Calculated properties

Within r²SCAN+rVV10//rev-vdW-DF2, the CH$_3$C(CH$_2$)CH$_3$ adsorbate on the Hf/N-terminated HfN(100) facet (remark: the same calculation in rev-vdW-DF2 missed its lab check on binding energies) is found to have an adsorption Gibbs free energy ΔG$_{ads}$(T, p) at T = 200 °C and p = 10 Pa, harmonic approximation of -0.17 eV, an adsorption Gibbs free energy ΔG$_{ads}$(T, p) at T = 300 °C and p = 10 Pa, harmonic approximation of 0.09 eV and an adsorption Gibbs free energy ΔG$_{ads}$(T, p) at T = 400 °C and p = 10 Pa, harmonic approximation of 0.35 eV.
Li$_\text{i}$–Pt$_\text{Si}$ in diamond cubic Si (space group #227) (charge -1, spin 1, about Cs symmetry, nucleus: Pt with 4 Si at 2.32 to 2.35 Å and 1 Li at 2.45 Å, part of the defect and with the most spin) was studied in r²SCAN on HSE06 geometries (remark: transition-metal guests' couplings missed their lab check; the ground state is unsure; sensitive to the k-mesh; much of the isotropic part may be the PAW potential's error; rough, as it's sensitive to the k-mesh; the orbital term is left out, and may be large; in a test radical the isotropic part was over 25% off the all-electron value), where its ¹⁹⁵Pt isotropic hyperfine constant equals -61.5 MHz.
Within DFT-r2SCAN, fluorine incorporated in place of oxygen in an amorphous In-Zn-O network (In-to-Zn ratio of 1 to 2) (at an O site originally bonded to Zn at 1.99 Å, In at 2.17 Å, In at 2.19 Å, In at 2.35 Å) (remark: a learned potential made the glass; not checked against measurements; one site in one model) is found to have a Fermi level, counted upwards from the conduction band minimum, at which the ion takes two electrons and parts into a neutral O vacancy and a distant ion (charge +1) of 1.41 eV.
Within optB88-vdW//rev-vdW-DF2, the reaction SiH$_3$Cl* → SiH$_3$* + Cl* on Co/Si-terminated CoSi(100) precovered with 1.9 (Cp) per nm² (1.56 nm² cell) (remark: the same calculation in rev-vdW-DF2 missed its lab check on clean surfaces' barriers; the barrier may be too high, as the path starts above the reactants' lowest state; the clean surface's value is doubtful; the clean surface's cell may differ in width) is found to have a change in transition-state energy from the clean surface, with both energies relative to the gas of 0.04 eV.
CH$_3$CH$_2$I adsorbed on the (111) face of iridium after preadsorption of 1.9 C5H4CH3 groups per nm² (1.61 nm² cell) was studied in rev-vdW-DF2, where its total net Bader charge summed over the adsorbate atoms equals 0.18 e, its adsorbate-induced work function change equals -0.37 eV and its wavenumber of the stiffest harmonic adsorbate mode equals 3035 cm-1.
An O atom (bonded to 3 In and 1 Zn; 3.46 Å from the defect) at interstitial H (charge -1; as a hydroxyl; nearest metals Zn at 2.4 Å, In at 2.5 Å, Zn at 2.8 Å, Zn at 2.8 Å and Zn at 2.9 Å) in a-InZnO (In:Zn = 2:1) was studied in HSE06 on r²SCAN geometries (remark: such values missed their lab check; a learned potential made the glass; it may ionize in a larger cell; metals trap two of the electrons, and in HSE06 such forms are almost never as stable as charge +1; includes a lasting rearrangement of the glass), where its ¹⁷O quadrupole coupling C_Q (eQV_zz/h) equals -2.68 MHz.
Within harmonic transition-state theory on RPBE//rev-vdW-DF2, CH$_3$CH(CH$_3$)OH(a) → CH$_3$CH(CH$_2$)OH(a) + H(a) on Ru(0001) precovered with 1.3 hexafluoroacetylacetonato ligands/nm² (1.59 nm² cell, hfac: hexafluoroacetylacetonate) (remark: may be too fast, as any rise to the separated fragments isn't counted) is found to have a log10(k$_1$/s⁻¹), forward step, T = 200 °C of 4.1, a log10(k$_1$/s⁻¹), forward step, T = 300 °C of 5.5 and a log10(k$_1$/s⁻¹), forward step, T = 400 °C of 6.5.
The recoil ejection of InF from the surface of initially bare amorphous InGaZnO4, then modified (O replaced by 2 F: 0.9 per nm²) (kick along the outward normal to the group InF as a whole with ligands that it shared with its neighbours, which has 3 In-O and 1 F-Ga bonds to the surface and whose In lies 1.10 Å below the highest atom, 1.16 nm² cell at 0 K) was studied in DFT-r2SCAN (remark: not checked against measurements; a learned potential made the glass), where its unrelaxed removal energy of neutral InF (all atoms fixed) equals 7.27 eV.
Within RPBE on r²SCAN geometries, the recoil ejection of O from the surface of rearranged form of fluorinated wurtzite ZnO(10-10), with F (kick 25° from the outward normal at a random open azimuth to the O atom, which has 3 O-Zn bonds to the surface and lies 1.73 Å below the highest atom, 1.34 nm² cell at 0 K) (remark: not checked against measurements) is found to have a vertical dissociation energy for removing a neutral oxygen atom at fixed geometry of 5.89 eV.
An O atom (bonded to 4 In; 2.40 Å from the defect) at an O vacancy (charge +2; the missing O was bonded to 4 In; nearest metals In at 2.2 Å, In at 2.3 Å, In at 2.4 Å, In at 2.8 Å and Zn at 3.2 Å) in amorphous In-Zn oxide (In:Zn = 1:1) was studied in LAK on r²SCAN geometries (remark: such values missed their lab check; a learned potential made the glass), where its ¹⁷O quadrupole coupling C_Q (eQV_zz/h) equals 0.73 MHz.
Within rev-vdW-DF2, the reaction SiHCl3* → SiHCl2* + Cl* on Ni/Si-terminated NiSi(010) (axes b < a < c) is found to have a Cl-Si bond length in the transition state (breaking bond) of 3.03 Å, a magnitude of the imaginary vibrational wavenumber at the saddle point, slab kept rigid of 94 cm-1, a Q$_{ads}$^TS (Bader, net) of -0.90 e and a zero-point energy correction to the forward activation energy of -0.01 eV.
fluorinated MgO(111) with 13.1 bridging F per nm² and 6.6 adsorbed HF per nm² (0.92 nm² cell) was studied in r²SCAN+rVV10 (remark: a rebuilt layer, which a real surface needn't reach), where its back bonds broken per computational cell equals 18.
Pt in place of one Si atom in the top plane of the Si-terminated C49-TiSi2(021) surface (axes a < c < b) was studied in rev-vdW-DF2 (remark: the real surface would probably be partly covered by its own adatoms), where its vertical offset of Pt above the highest atoms of the clean substrate equals 0.04 Å, its off-center displacement of Pt equals 0.60 Å, its r(Pt–nearest Si) equals 2.41 Å, its r(Pt–nearest Ti) equals 2.56 Å, its Pt Bader charge equals -1.09 e and its max. host atom displacement equals 0.14 Å.
The reaction O-H* + WF6 → O-WF5* + HF (first ligand exchange) on rutile SnO$_2$(110), hydroxylated with 4.7 terminal OH/nm² and 4.7 bridging OH/nm² (1.29 nm² cell) was studied in rev-vdW-DF2//r²SCAN+rVV10 (remark: not checked against measurements; other bonds change too; sensitive to the slab's thickness), where its adsorption energy before reaction, E(adsorbed) − E(separated) equals -0.39 eV.
The band of the wag of NH2 bonded to Hf and Si (one mode per cell) at the reacting site before the step N-Hf(NH2)(NMe2)2* + NH3 → N-Hf(NH2)2(NMe2)* + HNMe2 (earlier: Hf(NMe2)4 binds at N-H and loses NMe2 as HNMe2, then NH3 replaces the grafted group's NMe2 with NH2, releasing HNMe2) on (0001)-oriented β-Si$_3$N$_4$ with 6.0 NH$_2$ and 6.0 NH surface species per nm² (1.5 nm² cell) was studied in rev-vdW-DF2 (remark: not checked against measurements), where its I$_{IR}$ per cell (E ⊥ surface) equals 31 km/mol.
the aqueous oxidation of the Si-Si bond of SiF3-SiH2BH3⁻ (a cluster model of boron-doped silicon) by HO2⁻ (3 further explicit waters, etchant at 1 mol/L, multistep oxidation) was studied in ωB97M-V/SMD//B3LYP-D4 (remark: this method missed its lab check; continuum solvation is poor at so high a charge), where its Gibbs energy of activation at 25 °C taken as the largest increase from the reactants or any preceding minimum equals 40.7 kJ mol⁻¹ and its log10 of the per-bond transition state theory rate in s⁻¹ at 25 °C in 1 M etchant equals 5.7.